formula & case & theory & remark & result \\
\hline
amorphous indium zinc oxide with an atomic In:Zn ratio of 1:2 & metal with the most spin at interstitial H (charge 0; with a neutral H atom or a hole on O) & r²SCAN & a learned potential made the glass; the isotropic part lacks core polarization; such forms are almost never the stable ones; some sites aren't minima in HSE06; most sites ionize in HSE06 & isotropic ⁶⁷Zn hyperfine coupling (mean over 12 sites where that is Zn) -36.0 MHz; isotropic ⁶⁷Zn hyperfine coupling (lowest of 12 sites where that is Zn) -67.0 MHz; isotropic ⁶⁷Zn hyperfine coupling (highest of 12 sites where that is Zn) 5.0 MHz; scatter (1σ) of the isotropic ⁶⁷Zn hyperfine coupling (over 12 sites where that is Zn) 22 MHz \\
oxidation of the Ge–Si bond in the SiGe cluster model GeH2(SiH3)-SiH3 by H2O2 in aqueous solution & 3 further explicit waters, etchant at 1 mol/L, multistep oxidation & r2SCAN-D4/SMD//B3LYP-D4 & this method missed its lab check & Gibbs energy of the reactant complex relative to the separated reactants (25 °C) 29.3 kJ/mol; Gibbs energy of the intermediate relative to the separated reactants (with the bond whole, 25 °C) 85.3 kJ/mol; Gibbs energy of the second transition state relative to the separated reactants (Ge-O forms, Ge-Si breaks, O-O breaks and 2 H transfers, 25 °C) 87.9 kJ/mol; Gibbs energy of the product complex relative to the separated reactants (25 °C) -388.9 kJ/mol \\
dimerized Si(100) (2×1) with a monolayer of H, one on each dimer atom & O atom (in C3H6O2; bonded to C, and to Si of the surface) of reacted EtCOOH (inserted into a surface Si-Si bond), coverage 0.85 per nm² & r2SCAN ΔSCF on r2SCAN+rVV10 geometries & other products may be lower & core-level O 1s binding energy (from the vacuum level of the adsorbate-free surface, calibrated to one measured line) 536.37 eV \\
Si dangling bond with two Si and one O back bonds near the Si(001)/Al2O3 interface & 0.6 Å into the Si from interface 2, the lower (001) face of Si against Al2O3, total charge +1, reaction: Si-H → bare Si + H in a nearby bond & HISS & one path at one site in one model; the same calculation in HSE06 missed its lab check & reverse barrier 0.73 eV \\
layer-doped Pca21 ZrO2 (La cation fraction 6.25%, adjacent cation planes parallel to the ab plane filled in succession, charge compensated by vacancies on 1.56% of the O sublattice) & stress-free, Zr30La2O63 cell, uniform polarization reversal with oxygen crossing the cation planes, through Pbcm & HSE06 on r2SCAN+rVV10 geometries & - & calculated band gap (at the transition state) 4.74 eV \\
isolated Ir adatom at an Mg-alloyed B-type step edge on Ir(111) (Mg in alternate edge sites) & - & transition-state theory on r2SCAN+rVV10 & this method missed its lab check on barriers; the adatom is metastable, as it's lower once it enters or rearranges the surface; the added element's arrangement is assumed & rate per path of hopping along the step's foot (25 °C) 0.57 s⁻¹; rate per path of hopping along the step's foot (100 °C) 190 s⁻¹; rate per path of hopping along the step's foot (250 °C) 140000 s⁻¹; rate per path of hopping along the step's foot (400 °C) 5.6e+06 s⁻¹ \\
(Mg, Si)-codoped w-AlN with Mg on 16.7% and Si on 16.7% of cation sites & (0001) film at +3% biaxial strain, one quasi-random Al32Mg8Si8N48 cell & r²SCAN & not checked against measurements & static permittivity perpendicular to c (at fixed strain) 8.86; static permittivity along c (at fixed strain) 9.98 \\
Pb_i in amorphous InGaZnO4 & charge +2, mean over cells & PBEsol on r2SCAN geometries & not checked against measurements; a learned potential made the glass; a lower path may be missing & barrier to migrate 10 Å from its lowest site 2.67 eV \\
intermediate in the homogeneous gas-phase conversion of IrF6 and HCl into IrClF5 and HF via protolysis & quartet, whose only reacting bonds are the old Ir-F and the new H-F & PW6B95-D3(BJ)//ωB97X-D3(BJ) & not checked against measurements; strong spin-orbit coupling is left out & enthalpy at 298 K relative to the separated reactants 50.0 kJ/mol \\
β-Si3N4(0001) with 6.0 NH2 and 6.0 NH per nm² & gain peak (mostly the scissor of NH2 bonded to Si) in the infrared difference spectrum (after less before, reacting groups only, field normal to the surface, 20 cm-1 line width) of the step N-H* + Hf(NEtMe)4 → N-Hf(NEtMe)3* + HNEtMe, 1.5 nm² cell & r2SCAN+rVV10 & such values missed their lab check in r2SCAN+rVV10; the product may have lower forms & harmonic wavenumber 1561 cm-1 \\
W at the Σ11(332)[1-10] STGB in bcc Mo & substituting for Mo, 1.07 solute atoms per nm² & r2SCAN + Landauer transport & this method missed its lab check on pure metals' clean boundaries; the solute hardly binds there; the solute's site lies off the boundary plane; may not be converged & specific resistance added to the clean boundary's 0.007 fΩ m²; specific resistance 0.921 fΩ m²; mean electron reflection probability 52.6 %; Landauer conductance per area 0.5706 ×10¹⁵ S/m² \\
gaseous Pd(OH)2⁺ & cation of: dihydroxopalladium & ωB97M-V//ωB97X-D3(BJ) & - & ground-state spin multiplicity 4 \\